First-principles data

rutile stannic oxide (#136), applied [001]–[110] shear of +3.6% | r²SCAN+D3(BJ) | calculated minimum direct band gap 1.830 eV [expt.: SnO2 (P42/mnm): band gap 3.5 eV (n-type electrode)]
rhombohedral Cd3MgS4 (#160) | optB88-vdW | calculated minimum direct band gap 1.319 eV
rhombohedral Al5P2AsSb2 (#160) | HISS+SOC | calculated minimum direct band gap 1.339 eV | directionally averaged hole effective mass (harmonic mean) 0.267 mₑ
trigonal CaClI (#156) | r²SCAN-L | calculated minimum direct band gap 4.573 eV
rock-salt lithium fluoride, (110) plane strained biaxially by +1.6% | DD-r²SCANH | calculated minimum direct band gap 15.27 eV [expt.: unstrained LiF (NaCl structure, Fm-3m): band gap 13.6 eV]
tetragonal AuNaC2 (#123) | PBEsol+D3 | calculated minimum direct band gap 1.075 eV
trigonal SnSrSeO6 (#149), in the unit cell of SrSnTeO6 | r2SCAN meta-GGA | calculated minimum direct band gap 2.554 eV
orthorhombic disilicon dinitride oxide (#36), applied [001]–[100] shear of +2.25% | DFT (PBEsol) | calculated minimum direct band gap 4.932 eV
rhombohedral YCd2SbO6 (#146) | GW (G₀W₀@r²SCAN) | calculated minimum direct band gap 3.601 eV
LuZnPO (R-3m) | r²SCAN0 | calculated minimum direct band gap 2.648 eV
tetragonal Ga2InP3 (#119) | DD-RSH-CAM | calculated minimum direct band gap 1.994 eV
RbNaTa2O6 (Fm-3m) | HSE06 hybrid DFT | calculated minimum direct band gap 3.542 eV
BaPbCdO2Cl2 (Cm) | HSE06 hybrid DFT | calculated minimum direct band gap 3.912 eV
tetragonal CSi9 (#82) | DFT (PBEsol) | calculated minimum direct band gap 0.988 eV
InAlSb2 (P-4m2), +1.6% biaxial strain in the (001) plane, other dimensions held | HSE06 hybrid DFT | calculated minimum direct band gap 0.948 eV | energy relative to the unstrained structure 5.606 meV atom⁻¹ | average in-plane normal stress (+ tensile, − compressive) 1.690 GPa
trigonal HgCdMg2Te4 (#156), (0001) plane strained biaxially by +1% | DD-r²SCANH | calculated minimum direct band gap 1.364 eV
monoclinic H2CdO2, ε_biax = +3% in the (001) plane, all other strains zero | GW (G₀W₀@PBEsol) | calculated minimum direct band gap 3.390 eV
orthorhombic ZnCaBaTe3 (#63), applied [001]–[100] shear of +6.75% | DD-PBE0 | calculated minimum direct band gap 2.374 eV
orthorhombic PdK2ClBr3 (#38) | r2SCAN meta-GGA | calculated minimum direct band gap 1.453 eV
tetragonal MgCaAsBr (#129) | PBE0-1/3 | calculated minimum direct band gap 3.420 eV
alpha-antimony tritelluride, uniaxial strain ε = -0.8% along [1-100] | r²SCAN+rVV10 | calculated minimum direct band gap 0.281 eV
rhombohedral Al6Si5 (#167), (0001) plane strained biaxially by -1.6% | HSE06 hybrid DFT | calculated minimum direct band gap 1.300 eV | energy relative to the unstrained structure 5.368 meV atom⁻¹ | average in-plane normal stress (+ tensile, − compressive) -2.847 GPa
ZnN6 (C2), +2% uniaxial strain along [100] | DD-RSH-CAM | calculated minimum direct band gap 6.977 eV
rhombohedral MgCa4Se5 (#166) | mBJ | calculated minimum direct band gap 3.611 eV